DFT results

compound	symmetry	case	method	remark	result
4H-SiC	P63mc	Ti on Si's site, on the quasi-cubic site of Si, net spin 0 μB at charge 0 and 1 μB at charge -1	HISS	-	mass-weighted displacement ΔQ between the charge states (0/-1) 0.75 amu^½ Å; largest displacement of an atom between the charge states (0/-1) 0.08 Å
m-hafnium oxide	-	Hf self-interstitial (Hf$_\text{i}$), net spin moment: 0 μB for charge +4, 1 μB for charge +3	HISS + one-dimensional multiphonon theory with HSE06 coupling	an unsure charge correction; other routes probably dominate; such values missed their lab check badly, and real capture can be far faster	direct multiphonon capture cross-section at 300 K (electron capture at charge +4) 5.3e-22 cm²
gas-phase reaction CdMe2 + HF → CdMeF + CH4	-	-	transition-state theory on PBE0-D3(BJ)	not checked against measurements; the barrier from the reactants' complex may be much higher	log10 of the rate per molecule in s⁻¹ under 100 Pa of the co-reactant (200 °C) 0.7; log10 of the rate per molecule in s⁻¹ under 100 Pa of the co-reactant (300 °C) 1.3; log10 of the rate per molecule in s⁻¹ under 100 Pa of the co-reactant (400 °C) 1.7
the 180° domain wall on (010) in polar orthorhombic (Pca21) Hf0.75Zr0.25O2	-	with the tetragonal pattern kept and the polar layers shifted by half a cell, cations ordered with one Zr in each 12-atom cell	PBEsol	not checked against measurements	wall energy 347.3 mJ/m²; barrier for the whole wall to move one step (with oxygen staying in its cation tetrahedron) 94.7 mJ/m²; change in polarization across the wall (with oxygen staying in its cation tetrahedron) 108.8 μC/cm²